Compound & Space group & Case & Method & Remark & Result \\
\hline
alpha-germanium selenide & Pnma, #62 & zinc at the germanium position (Zn_Ge) & r2SCAN+rVV10 with HSE06 band edges & - & no-phonon line energy for hole trapping by the defect in charge state -2 0.93 eV; Franck–Condon shift for hole capture at charge -2 0.30 eV; mean phonon energy of the q → q + 1 hole-capture transition with q = -2 13 meV; HR factor S, lower limit (h⁺ capture, charge state -2) 23.5; classical activation barrier to radiationless hole capture at a centre of charge -2 0.32 eV; PL FWHM (300 K, hole capture, initial charge -2) 0.30 eV \\
alpha-germanium telluride & - & nickel at an interstitial site (Ni_i) & DD-RSH-CAM & a lower state may be missing; a charge may not be stable; this method missed its lab check on levels & ZPL position for electron capture by a center of charge +2 0.36 eV; reorganisation energy λ for electron capture by a centre of charge +2 0.16 eV; average vibrational quantum for electron capture by a centre of charge +2 16 meV; lower bound on the HR factor for electron capture at charge +2 9.9; classical barrier height Eb for radiationless electron capture at defect charge +2 0.06 eV \\
2H-tungsten disulfide & - & zinc at the tungsten position (Zn_W) & DD-RSH-CAM & a lower state may be missing & no-phonon line energy for hole trapping by the defect in charge state -2 1.08 eV; Franck–Condon shift for hole capture at charge -2 0.06 eV; emission peak energy for radiative hole capture in charge state -2 1.02 eV; PL FWHM (300 K, hole capture, initial charge -2) 0.13 eV \\
YAG (YAG) & - & tantalum at the yttrium position (Ta_Y) & r2SCAN with HSE06 band edges & - & no-phonon line energy for hole trapping by the defect in charge state +1 3.56 eV; Franck–Condon shift for hole capture at charge +1 0.90 eV; mean phonon energy of the q → q + 1 hole-capture transition with q = +1 78 meV; HR factor S, lower limit (h⁺ capture, charge state +1) 11.6; classical activation barrier to radiationless hole capture at a centre of charge +1 1.96 eV; PL FWHM (300 K, hole capture, initial charge +1) 0.66 eV \\
anatase TiO2 & I41/amd & interstitial Au & r2SCAN with HSE06 band edges & a lower state may be missing & no-phonon line energy for hole trapping by the defect in charge state +1 2.26 eV; Franck–Condon shift for hole capture at charge +1 1.07 eV; mean phonon energy of the q → q + 1 hole-capture transition with q = +1 51 meV; HR factor S, lower limit (h⁺ capture, charge state +1) 21.0; classical activation barrier to radiationless hole capture at a centre of charge +1 0.33 eV; PL FWHM (300 K, hole capture, initial charge +1) 0.63 eV \\
α-alumina & - & ruthenium at the aluminum position (Ru_Al) & r2SCAN with HSE06 band edges & - & no-phonon line energy for hole trapping by the defect in charge state -1 4.54 eV; Franck–Condon shift for hole capture at charge -1 1.16 eV; mean phonon energy of the q → q + 1 hole-capture transition with q = -1 87 meV; HR factor S, lower limit (h⁺ capture, charge state -1) 13.3; classical activation barrier to radiationless hole capture at a centre of charge -1 2.45 eV; PL FWHM (300 K, hole capture, initial charge -1) 0.78 eV \\
beta-Si3N4 & P63/m & B on Si's site & DD-RSH-CAM & this method missed its lab check on levels & ZPL position for electron capture by a center of charge 0 5.31 eV; reorganisation energy λ for electron capture by a centre of charge 0 1.07 eV; average vibrational quantum for electron capture by a centre of charge 0 92 meV; lower bound on the HR factor for electron capture at charge 0 11.7; classical barrier height Eb for radiationless electron capture at defect charge 0 4.18 eV; photoluminescence peak energy for radiative recombination of a conduction-band electron with the defect in charge state 0 4.24 eV \\
B-tantalum pentoxide & - & carbon at the tantalum position (C_Ta) & r2SCAN with HSE06 band edges & this method missed its lab check on levels & ZPL position for electron capture by a center of charge 0 3.62 eV; reorganisation energy λ for electron capture by a centre of charge 0 1.42 eV; average vibrational quantum for electron capture by a centre of charge 0 60 meV; lower bound on the HR factor for electron capture at charge 0 23.9; classical barrier height Eb for radiationless electron capture at defect charge 0 0.85 eV; 300 K emission peak width (FWHM) for capture of a CBM electron by the 0 charge state 0.76 eV \\
zinc-blende GeSi & - & manganese at the germanium position (Mn_Ge) & r2SCAN with HSE06 band edges & this method missed its lab check on levels & no-phonon line energy for hole trapping by the defect in charge state -1 0.57 eV \\
2H-WSe2 & P63/mmc & Na on W's site & r2SCAN+rVV10 with HSE06 band edges & - & no-phonon line energy for hole trapping by the defect in charge state -2 0.94 eV; Franck–Condon shift for hole capture at charge -2 0.06 eV; PL FWHM (300 K, hole capture, initial charge -2) 0.13 eV \\
HfO2 & Pca21 & interstitial F & r2SCAN with HSE06 band edges & a lower state may be missing & ZPL position for electron capture by a center of charge 0 4.65 eV; reorganisation energy λ for electron capture by a centre of charge 0 1.58 eV; average vibrational quantum for electron capture by a centre of charge 0 60 meV; classical barrier height Eb for radiationless electron capture at defect charge 0 1.50 eV; 300 K emission peak width (FWHM) for capture of a CBM electron by the 0 charge state 0.80 eV \\
Al7InN8 & Cm, #8 & antimony at the aluminum position (Sb_Al), alloy with ordered site occupancy, 2a crystallographic site with 4 adjacent nitrogen atoms, 1.91 Å away on average & HSE & a charge may not be stable & no-phonon line energy for hole trapping by the defect in charge state +1 2.76 eV; Franck–Condon shift for hole capture at charge +1 1.08 eV; mean phonon energy of the q → q + 1 hole-capture transition with q = +1 71 meV; HR factor S, lower limit (h⁺ capture, charge state +1) 15.2; classical activation barrier to radiationless hole capture at a centre of charge +1 0.65 eV; emission peak energy for radiative hole capture in charge state +1 1.67 eV \\
beta-silicon carbide & - & arsenic at an interstitial site (As_i) & DD-RSH-CAM & a lower state may be missing; a less sure level; the guest may have taken a host atom's site; this method missed its lab check on levels & no-phonon line energy for hole trapping by the defect in charge state +1 1.32 eV; Franck–Condon shift for hole capture at charge +1 0.39 eV; mean phonon energy of the q → q + 1 hole-capture transition with q = +1 128 meV; HR factor S, lower limit (h⁺ capture, charge state +1) 3.1; classical activation barrier to radiationless hole capture at a centre of charge +1 0.55 eV; emission peak energy for radiative hole capture in charge state +1 0.93 eV \\
α-gallium oxide & R-3c, #167 & sodium at the gallium position (Na_Ga) & HSE & a charge may not be stable & ZPL position for electron capture by a center of charge -1 3.37 eV; reorganisation energy λ for electron capture by a centre of charge -1 1.33 eV; average vibrational quantum for electron capture by a centre of charge -1 63 meV; lower bound on the HR factor for electron capture at charge -1 21.1; classical barrier height Eb for radiationless electron capture at defect charge -1 0.78 eV; photoluminescence peak energy for radiative recombination of a conduction-band electron with the defect in charge state -1 2.04 eV \\
zirconium silicate (ZrSiO4) & I4_1/amd, #141 & bromine at the oxygen position (Br_O) & r2SCAN with HSE06 band edges & this method missed its lab check on levels & no-phonon line energy for hole trapping by the defect in charge state -1 4.68 eV; Franck–Condon shift for hole capture at charge -1 1.55 eV; mean phonon energy of the q → q + 1 hole-capture transition with q = -1 83 meV; HR factor S, lower limit (h⁺ capture, charge state -1) 18.6; classical activation barrier to radiationless hole capture at a centre of charge -1 1.58 eV; PL FWHM (300 K, hole capture, initial charge -1) 0.88 eV \\
zirconia (ZrO2) & P4_2/nmc, #137 & molybdenum at the zirconium position (Mo_Zr) & HSE & - & ZPL position for electron capture by a center of charge +2 2.96 eV; reorganisation energy λ for electron capture by a centre of charge +2 1.06 eV; average vibrational quantum for electron capture by a centre of charge +2 91 meV; lower bound on the HR factor for electron capture at charge +2 11.7; classical barrier height Eb for radiationless electron capture at defect charge +2 0.85 eV; photoluminescence peak energy for radiative recombination of a conduction-band electron with the defect in charge state +2 1.90 eV \\